Simulation summary

SnPbSSe in P21/m
functional: DFT (r2SCAN)
average bond length from S to its 6 closest atoms: 2.982 Å

Pb4SeS2Te in C2/m
functional: hybrid DFT (HSE06)
average bond length from S to its 6 closest atoms: 3.010 Å
average bond length from Se to its 6 closest atoms: 3.103 Å